hexagonal VBaS₃ [No. 194] by r²SCAN → total magnetic moment per atom 0.2 Bohr magnetons per atom
GaPt₂USi [No. 129] by r²SCAN → total magnetic moment per atom 0.0 Bohr magnetons per atom
SnInTlS₄ [No. 51] by r²SCAN → total magnetic moment per atom 0.0 Bohr magnetons per atom
Ba2TeBr2Cl [I4/mmm] by GGA-PBE → total magnetic moment per atom 0.0 Bohr magnetons per atom
tetragonal Cr₂CuO₄ [No. 141] by r2SCAN+rVV10 → total magnetic moment per atom 0.0 Bohr magnetons per atom [experiment: saturation moment per atom 0.071 μB (tetragonally distorted normal spinel)]
BaSiP₂O₈ [No. 12] by HSE → total magnetic moment per atom 0.0 Bohr magnetons per atom
RuCoBa₂O₆ [No. 186] by r2SCAN+U → total magnetic moment per atom 0.0 Bohr magnetons per atom
Pd3Hg4Pb3 [Im-3m] by r2SCAN+rVV10 → total magnetic moment per atom 0.0 Bohr magnetons per atom
HfAuNaF₆ [No. 174] by r²SCAN → total magnetic moment per atom 0.0 Bohr magnetons per atom
Al₈Cu₉Y₂ [No. 166] by GGA-PBE → total magnetic moment per atom 0.0 Bohr magnetons per atom
Ga2Al4O9 [C2/m] by r²SCAN → total magnetic moment per atom 0.0 Bohr magnetons per atom
ZnSO4·H2O [C2/c] by GGA-PBE → total magnetic moment per atom 0.0 Bohr magnetons per atom
CuPbF₃ [No. 173] by r2SCAN+rVV10 → total magnetic moment per atom 0.0 Bohr magnetons per atom
Mn₂CoO₄ [No. 74] by r2SCAN+U+rVV10 → total magnetic moment per atom 0.7 Bohr magnetons per atom [experiment: Mn2CoO4 (spinel): saturation moment per atom 0.014 μB (4 K)]
Ti₂ZrN₃I₃ [No. 25] by GGA-PBE → total magnetic moment per atom 0.0 Bohr magnetons per atom
ReBaO₃ [No. 194] by r²SCAN → total magnetic moment per atom 0.0 Bohr magnetons per atom
Cr₆Cs₄S₇ [No. 6] by r2SCAN+rVV10 → total magnetic moment per atom 0.0 Bohr magnetons per atom
HgO [No. 193] by r2SCAN+rVV10 → total magnetic moment per atom 0.0 Bohr magnetons per atom
CsAl2F7 [P6/m] by r2SCAN+rVV10 → total magnetic moment per atom 0.0 Bohr magnetons per atom
AlAuNb [No. 194] by r²SCAN → total magnetic moment per atom 0.0 Bohr magnetons per atom
rhombohedral UCdO₄ by r²SCAN → total magnetic moment per atom 0.0 Bohr magnetons per atom
Zr10Co10Ga10H9 [P-4] by r²SCAN → total magnetic moment per atom 0.0 Bohr magnetons per atom
BeZn₂MgTe₄ [No. 121] by HSEsol → total magnetic moment per atom 0.0 Bohr magnetons per atom
Be₃Mn [No. 221] by LDA → total magnetic moment per atom 0.2 Bohr magnetons per atom